Relaxed structures from a DFT study of Zn on Si's site next to interstitial Co in Si (Fd-3m)

They can include metastable forms, forms that only their symmetry keeps from distorting, and reference structures, such as a clean host or a free molecule. Many lattices were held, and may come from another functional. Learned potentials proposed many of the starting structures, and made any amorphous part.

A supercell with the defect (1 Co, 215 Si and 1 Zn atoms, net moment 3 μB), relaxed in HSE06:
217
Lattice="16.3327 0 0 0 0 16.3327 0 -16.3327 0" pbc="T T T"
Si 3.393 -12.881 0.626
Si 8.883 -2.089 0.644
Si 0.669 -15.658 0.67
Si 6.123 -15.638 0.664
Si 11.571 -15.647 0.686
Si 8.851 -12.917 0.676
Si 14.294 -12.929 0.679
Si 0.679 -10.207 0.679
Si 6.125 -10.203 0.682
Si 11.572 -10.204 0.68
Si 3.399 -7.485 0.682
Si 8.848 -7.479 0.683
Si 14.293 -7.486 0.68
Si 0.681 -4.762 0.683
Si 6.115 -4.767 0.684
Si 11.572 -4.768 0.681
Si 3.393 -2.04 0.68
Si 14.293 -2.041 0.682
Si 10.213 -14.27 2.037
Si 15.653 -14.291 2.039
Si 4.714 -14.234 2.002
Si 2.04 -11.566 2.042
Si 7.487 -11.57 2.041
Si 12.936 -11.565 2.037
Si 4.762 -8.844 2.042
Si 10.207 -8.845 2.04
Si 15.656 -8.844 2.041
Si 2.046 -6.119 2.044
Si 7.481 -6.122 2.046
Si 12.933 -6.125 2.044
Si 4.76 -3.388 2.044
Si 15.657 -3.398 2.046
Si 2.037 -0.668 2.029
Si 7.546 -0.683 1.982
Si 12.933 -0.678 2.043
Si 10.216 -3.415 2.06
Si 3.416 -15.639 3.34
Si 14.296 -15.653 3.404
Si 8.864 -15.636 3.403
Si 0.687 -12.938 3.405
Si 6.119 -12.923 3.41
Si 11.581 -12.921 3.404
Si 3.403 -10.206 3.402
Si 8.846 -10.204 3.403
Si 14.295 -10.206 3.4
Si 0.682 -7.482 3.402
Si 6.122 -7.485 3.406
Si 11.569 -7.485 3.403
Si 3.398 -4.755 3.413
Si 8.841 -4.768 3.415
Si 14.292 -4.761 3.403
Si 6.137 -2.05 3.389
Si 0.692 -2.041 3.407
Si 11.572 -2.036 3.406
Co 6.074 -15.875 3.452
Si 2.065 -14.306 4.742
Si 12.935 -14.291 4.762
Si 7.525 -14.236 4.814
Si 4.756 -11.567 4.773
Si 15.656 -11.571 4.759
Si 10.237 -11.539 4.757
Si 2.042 -8.845 4.763
Si 7.485 -8.844 4.765
Si 12.935 -8.843 4.762
Si 4.762 -6.121 4.765
Si 10.209 -6.126 4.769
Si 15.636 -6.139 4.765
Si 2.007 -3.435 4.785
Si 7.481 -3.387 4.768
Si 12.932 -3.401 4.767
Si 10.205 -0.681 4.77
Si 15.659 -0.682 4.764
Zn 4.601 -0.72 4.918
Si 0.702 -15.664 6.119
Si 6.186 -15.641 6.111
Si 11.573 -15.65 6.124
Si 3.407 -12.946 6.121
Si 8.9 -12.881 6.133
Si 14.298 -12.933 6.124
Si 0.685 -10.212 6.123
Si 6.126 -10.207 6.125
Si 11.584 -10.194 6.129
Si 3.402 -7.486 6.125
Si 8.846 -7.486 6.128
Si 14.286 -7.492 6.127
Si 0.653 -4.792 6.126
Si 6.115 -4.757 6.13
Si 11.572 -4.764 6.127
Si 8.848 -2.039 6.134
Si 14.295 -2.042 6.125
Si 3.332 -2.142 6.196
Si 4.788 -14.304 7.462
Si 10.215 -14.292 7.49
Si 15.665 -14.299 7.478
Si 2.047 -11.578 7.482
Si 7.485 -11.567 7.488
Si 12.938 -11.569 7.483
Si 15.652 -8.853 7.484
Si 4.764 -8.846 7.486
Si 10.209 -8.845 7.489
Si 2.038 -6.129 7.488
Si 7.484 -6.12 7.482
Si 12.929 -6.127 7.488
Si 4.744 -3.434 7.522
Si 10.211 -3.404 7.487
Si 15.647 -3.409 7.491
Si 2.019 -0.71 7.51
Si 7.5 -0.666 7.491
Si 12.933 -0.682 7.484
Si 3.41 -15.663 8.825
Si 14.295 -15.653 8.843
Si 0.685 -12.936 8.844
Si 6.121 -12.936 8.842
Si 11.577 -12.927 8.846
Si 3.404 -10.212 8.843
Si 8.848 -10.207 8.847
Si 14.293 -10.21 8.849
Si 0.679 -7.492 8.847
Si 6.125 -7.484 8.846
Si 8.845 -4.761 8.846
Si 14.287 -4.766 8.85
Si 6.122 -2.04 8.838
Si 11.571 -2.041 8.847
Si 8.858 -15.655 8.858
Si 11.567 -7.484 8.85
Si 3.401 -4.792 8.875
Si 0.655 -2.046 8.872
Si 2.051 -14.3 10.194
Si 7.486 -14.291 10.206
Si 12.935 -14.291 10.207
Si 4.766 -11.57 10.205
Si 10.211 -11.568 10.206
Si 15.656 -11.573 10.206
Si 2.041 -8.853 10.206
Si 7.487 -8.844 10.205
Si 12.93 -8.846 10.208
Si 4.763 -6.141 10.225
Si 10.206 -6.121 10.208
Si 15.651 -6.126 10.208
Si 2.037 -3.406 10.213
Si 7.482 -3.398 10.204
Si 12.927 -3.404 10.21
Si 4.764 -0.682 10.203
Si 10.216 -0.68 10.215
Si 15.636 -0.681 10.224
Si 0.684 -15.651 11.564
Si 6.123 -15.653 11.564
Si 11.573 -15.651 11.572
Si 3.402 -12.933 11.56
Si 8.85 -12.931 11.565
Si 14.294 -12.929 11.568
Si 0.68 -10.211 11.567
Si 6.126 -10.205 11.564
Si 11.57 -10.207 11.569
Si 3.4 -7.495 11.575
Si 8.848 -7.484 11.567
Si 14.291 -7.487 11.57
Si 0.677 -4.766 11.574
Si 6.125 -4.762 11.569
Si 11.567 -4.763 11.57
Si 3.403 -2.041 11.566
Si 8.846 -2.041 11.567
Si 14.28 -2.044 11.579
Si 4.764 -14.291 12.924
Si 10.209 -14.288 12.931
Si 15.655 -14.29 12.925
Si 2.042 -11.571 12.924
Si 7.492 -11.564 12.922
Si 12.932 -11.568 12.929
Si 4.765 -8.844 12.926
Si 10.209 -8.843 12.928
Si 15.652 -8.847 12.93
Si 2.04 -6.127 12.932
Si 7.485 -6.125 12.928
Si 12.929 -6.124 12.93
Si 4.761 -3.401 12.929
Si 10.204 -3.401 12.93
Si 15.649 -3.402 12.934
Si 2.043 -0.681 12.928
Si 7.484 -0.679 12.927
Si 12.925 -0.677 12.936
Si 3.404 -15.65 14.287
Si 8.842 -15.649 14.289
Si 14.289 -15.649 14.287
Si 0.679 -12.928 14.286
Si 6.125 -12.922 14.279
Si 11.571 -12.928 14.291
Si 3.398 -10.194 14.276
Si 8.848 -10.203 14.289
Si 14.291 -10.207 14.29
Si 0.678 -7.486 14.293
Si 6.125 -7.484 14.291
Si 11.57 -7.485 14.29
Si 3.401 -4.764 14.29
Si 8.846 -4.767 14.287
Si 14.29 -4.765 14.294
Si 0.681 -2.041 14.29
Si 6.121 -2.036 14.289
Si 11.568 -2.044 14.291
Si 2.036 -14.293 15.645
Si 7.491 -14.272 15.647
Si 10.213 -11.56 15.648
Si 15.652 -11.568 15.649
Si 4.771 -11.539 15.623
Si 2.041 -3.404 15.65
Si 7.468 -3.414 15.643
Si 10.214 -0.667 15.647
Si 15.644 -0.681 15.643
Si 12.931 -14.288 15.652
Si 2.04 -8.845 15.652
Si 7.489 -8.842 15.655
Si 12.932 -8.844 15.652
Si 4.759 -6.126 15.651
Si 10.207 -6.123 15.652
Si 15.653 -6.123 15.655
Si 12.929 -3.401 15.656
Si 4.755 -0.683 15.656
